Task: estimate the DFT (r2SCAN) result for the (010) face of orthorhombic MnFe$_4$ intermetallic [Fmmm, No. 69] (7.8 Å thick film) (remark: doubtful).
Answer: density of states N(E) averaged over approximately E$_F$ ± 0.2 eV 0.873 states/eV per atom, spin polarization near E$_F$ -42.62 % and maximum spin magnetic moment on a single atom 3.040 Bohr magnetons

Task: estimate the HSE03 result for the (010) face of monoclinic hafnium sulfide (Hf$_2$S$_3$) [C2/m, No. 12] (15.9 Å thick film).
Answer: density of states N(E) averaged over approximately E$_F$ ± 0.2 eV 0.334 states/eV per atom

Task: estimate the hybrid DFT (HSE06) result for the (0001) face of rhombohedral Fe$_6$Ga intermetallic [R-3m, No. 166] (11.4 Å thick film).
Answer: density of states N(E) averaged over approximately E$_F$ ± 0.2 eV 0.293 states/eV per atom, spin polarization near E$_F$ -19.66 % and maximum spin magnetic moment on a single atom 3.377 Bohr magnetons

Q: What does DFT (r2SCAN) give for the (100) face of monoclinic CrRu$_2$ intermetallic [C2/m, No. 12] (13.9 Å thick film)?
A: The density of states N(E) averaged over approximately E$_F$ ± 0.2 eV is 1.045 states/eV per atom.

Q: What does r2SCAN+SOC give for the (10-10) surface of Ti2TaRu6Al3 [P-3m1] (11.1 Å film)?
A: The density of states N(E) averaged over approximately E$_F$ ± 0.2 eV is 0.433 states/eV per atom.

Task: estimate the DFT-PBEsol result for the (010) face of orthorhombic TiCo$_3$Al$_2$ intermetallic [Cmmm, No. 65] (12.2 Å thick film).
Answer: density of states N(E) averaged over approximately E$_F$ ± 0.2 eV 0.589 states/eV per atom and maximum spin magnetic moment on a single atom 0.000 Bohr magnetons

Q: What does r2SCAN+D3(BJ) give for tetragonal YbPb intermetallic [P4/mmm, No. 123] (remark: doubtful)?
A: The density of states N(E) averaged over approximately E$_F$ ± 0.2 eV is 0.337 states/eV per atom and the mean carrier speed at the Fermi energy is 10.90 10⁵ m/s.

Task: estimate the AM05 result for the (110) face of tetragonal Sr$_2$AgGa intermetallic [P4/mmm, No. 123] (5.4 Å thick film) (remark: doubtful).
Answer: density of states N(E) averaged over approximately E$_F$ ± 0.2 eV 0.463 states/eV per atom